Computed values

| crystal | system | functional | remark | enthalpy minus the summed enthalpies of the isolated reactants, all at 298 K [kJ mol⁻¹] |
|---|---|---|---|---|
| product complex of the gas-phase reaction WF6 + Si(OH)(CH3)(OSiH3)2 → W(OSi(CH3)(OSiH3)2)F5 + HF | singlet; second reactant: a molecular model of a silanol beside a methyl; surface modeled: a low-k organosilicate | PBE0-D3(BJ)//ωB97X-D3(BJ) | not checked against measurements | -51.1 |
| intermediate complex on the reactant side of the transition state for the gas-phase insertion RhCl(PF3)2 + SiF2 → Rh(SiClF2)(PF3)2 | multiplicity: singlet | PW6B95-D3(BJ)//ωB97X-D3(BJ) | not checked against measurements | -153.1 |
| reactant complex of the gas-phase abstraction Pt(MeCp)(CH3)3 + Cl → Pt(cyclo[C(CH2)CHCHCHCH])(CH3)3 + HCl | multiplicity = 2 | r2SCAN-D4//ωB97X-D3(BJ) | not checked against measurements | -148.0 |
| pre-reactive complex of the abstraction TaCl5 + CH3 → TaCl4 + CH3Cl in the gas phase | multiplicity = 2 | PBE0-D3(BJ)//ωB97X-D3(BJ) | not checked against measurements; strong spin-orbit coupling is left out | -23.1 |
| pre-reactive complex of the abstraction NbF5 + CH3 → NbF4 + CH3F in the gas phase | multiplicity = 2 | r2SCAN-D4//ωB97X-D3(BJ) | not checked against measurements | -22.4 |
| the product complex of the gas-phase abstraction MoI4 + SiH3 → MoI3 + SiH3I | quartet | ωB97M-V//ωB97X-D3(BJ) | not checked against measurements | -147.0 |
| the reactant complex of the gas-phase reaction Ru(EtCp)(dmpd) + Si(OH)4 → Ru(OSi(OH)3)(dmpd) + EtCpH | singlet; second reactant: a molecular model of a silanol, in a model with no Si-H; surface modeled: silica; EtCpH: 1-ethylcyclopentadiene, dmpd: 2,4-dimethylpentadienyl | PW6B95-D3(BJ)//ωB97X-D3(BJ) | not checked against measurements | -39.4 |
| intermediate of the gas-phase silylation Ir(acac)(cod) + Si2H6 → Ir(SiH3)(cod) + SiH3OC(CH3)(CHC(CH3)(O)) | singlet, whose only reacting bonds are the old Ir-O and the new Ir-Si; acac: acetylacetonate, cod: 1,5-cyclooctadiene | ωB97M-V//ωB97X-D3(BJ) | not checked against measurements | -89.3 |
| exit-channel complex of the gas-phase RhCl3 + Al(CH3)3 → Rh(CH3)Cl2 + Al(CH3)2Cl ligand exchange | multiplicity: singlet | PW6B95-D3(BJ)//ωB97X-D3(BJ) | not checked against measurements; a ground state's spin is unsure | -351.2 |
| Pt(CH3)2···NH3 precursor complex on the gas-phase oxidative-addition pathway to PtH(CH3)2(NH2) | multiplicity: singlet | PW6B95-D3(BJ)//ωB97X-D3(BJ) | not checked against measurements | -84.6 |
| reactant complex of the gas-phase reaction Zr(N(CH3)2)4 + cyclo[OSiH2OSiH2] → Zr(OSiH2OSiH2N(CH3)2)(N(CH3)2)3 | singlet; second reactant: a molecular model of a siloxane ring of two Si; surface modeled: silica | r2SCAN-D4//ωB97X-D3(BJ) | not checked against measurements | -73.7 |
| reactant complex of the gas-phase reaction Ru(chd)(CO)2 + cyclo[NHSiH2NHSiH2] → RuH(cyclo[NSiH2NHSiH2])(chd)(CO)2 | singlet; second reactant: a molecular model of a silazane ring of two Si; surface modeled: silicon nitride; chd: 1,3-cyclohexadiene | PBE0-D3(BJ)//ωB97X-D3(BJ) | not checked against measurements; a structure keeps a stray imaginary mode | -129.1 |
| the product complex of the gas-phase ligand exchange Al(CH3)2Cl + AlCl3 → Al(CH3)Cl2 + Al(CH3)Cl2 | singlet | r2SCAN-D4//ωB97X-D3(BJ) | not checked against measurements | -147.6 |
| the reactant complex of the gas-phase abstraction Al(CH3)3 + OH → Al(CH2)(CH3)2 + H2O | doublet | ωB97M-V//ωB97X-D3(BJ) | not checked against measurements | -217.9 |
| reactant complex of the gas-phase oxidative addition MoCp2 + SiH4 → MoH(SiH3)Cp2 | 2S+1 = 3 | r2SCAN-D4//ωB97X-D3(BJ) | not checked against measurements | -8.8 |
| exit-channel complex of the gas-phase SnCl2 + AlH3 → SnHCl + AlH2Cl ligand exchange | multiplicity: singlet | r2SCAN-D4//ωB97X-D3(BJ) | not checked against measurements | -168.5 |
| the reactant complex of the gas-phase insertion InCl3 + SiF2 → In(SiClF2)Cl2 | singlet | PBE0-D3(BJ)//ωB97X-D3(BJ) | not checked against measurements | -51.1 |
| reactant complex of the gas-phase ligand exchange Ru(EtCp)(dmpd) + Al(CH3)3 → Ru(EtCp)(CH3) + Al(dmpd)(CH3)2 | singlet; dmpd: 2,4-dimethylpentadienyl | PBE0-D3(BJ)//ωB97X-D3(BJ) | not checked against measurements | -50.1 |
| encounter complex for gas-phase conversion of NbBr5 and AlH(CH3)2 into NbHBr4 and Al(CH3)2Br by ligand exchange | multiplicity: singlet | PW6B95-D3(BJ)//ωB97X-D3(BJ) | not checked against measurements | -37.4 |
| reactant complex of the gas-phase reaction HfCpCl3 + C6H5OH → Hf(OC6H5)Cl3 + CpH | singlet; second reactant: a molecular model of a phenolic hydroxyl; surface modeled: an oxidised carbon mask, or a resist | PBE0-D3(BJ)//ωB97X-D3(BJ) | not checked against measurements | -32.4 |
| gas-phase complex formed between MoCl4 and (CH3)3CNH2 before protolysis releases HCl and leaves Mo((CH3)3CNH)Cl3 | 2S+1 = 3 | PW6B95-D3(BJ)//ωB97X-D3(BJ) | not checked against measurements | -104.3 |
| ligand-exchange intermediate for CuI(g) + AlCl3(g) → CuCl(g) + AlCl2I(g) | singlet state, after bond formation but before bond cleavage | r2SCAN-D4//ωB97X-D3(BJ) | not checked against measurements | -158.4 |
| reactant complex of the gas-phase reaction HN(CH3)2 + Si(OH)3(Si(OH)3) → SiH(OH)3 + Si(OH)3(N(CH3)2) | singlet; second reactant: a molecular model of an oxygen vacancy, which is an Si-Si bond; surface modeled: silica | PBE0-D3(BJ)//ωB97X-D3(BJ) | not checked against measurements | -52.7 |
| entrance-channel complex of the gas-phase MoCl5 + c-(OSiH2OSiH2OSiH2OSiH2) → Mo(OSiH2OSiH2OSiH2OSiH2Cl)Cl4 reaction | doublet; second reactant: a molecular model of a siloxane ring of four Si; surface modeled: silica | PW6B95-D3(BJ)//ωB97X-D3(BJ) | not checked against measurements | -44.1 |
| encounter complex of MoOF4 and Si(NH2)4 on the gas-phase pathway to Mo(NHSi(NH2)3)(OH)F4 | singlet; second reactant: a molecular model of an amino group; surface modeled: silicon nitride | PW6B95-D3(BJ)//ωB97X-D3(BJ) | not checked against measurements | -69.1 |
| encounter complex for gas-phase conversion of AlH(CH3)2 and AlI3 into AlH(CH3)I and Al(CH3)I2 by ligand exchange | multiplicity: singlet | r2SCAN-D4//ωB97X-D3(BJ) | not checked against measurements | -139.4 |
| the product complex of the gas-phase ligand exchange Ir(acac)(CO)2 + BH3 → IrH(CO)2 + BH2OC(CH3)(CHC(CH3)(O)) | singlet; acac: acetylacetonate | r2SCAN-D4//ωB97X-D3(BJ) | not checked against measurements | -113.9 |
| the reactant complex of the gas-phase reaction Al(CH3CH(CH3)O)(CH3)2 + Si(OH)(OSiH3)3 → Al(OSi(OSiH3)3)(CH3CH(CH3)O)(CH3) + CH4 | singlet; second reactant: a molecular model of a lone silanol; surface modeled: silica | ωB97M-V//ωB97X-D3(BJ) | not checked against measurements | -99.3 |
| reactant-side complex on the gas-phase pathway from HfI4 + Si(NH2)4 to Hf(NHSi(NH2)3)I3 + HI | singlet; second reactant: a molecular model of an amino group; surface modeled: silicon nitride | PW6B95-D3(BJ)//ωB97X-D3(BJ) | not checked against measurements | -166.1 |
| an intermediate of the gas-phase insertion MoO2I2 + SiF2 → MoO2(SiF2I)I | singlet, with both the old and the new bonds | r2SCAN-D4//ωB97X-D3(BJ) | not checked against measurements | -81.6 |
| reactant adduct in the vapor-phase protolysis step TaF5 + CH3OH → Ta(CH3O)F4 + HF | multiplicity: singlet | PBE0-D3(BJ)//ωB97X-D3(BJ) | not checked against measurements | -98.2 |
| intermediate of the gas-phase silylation Rh(acac)(cod) + SiH4 → Rh(SiH3)(cod) + Hacac | singlet, whose only reacting bonds are the old Rh-O and the new Rh-Si; Hacac: acetylacetone (enol), acac: acetylacetonate, cod: 1,5-cyclooctadiene | PBE0-D3(BJ)//ωB97X-D3(BJ) | not checked against measurements | 17.8 |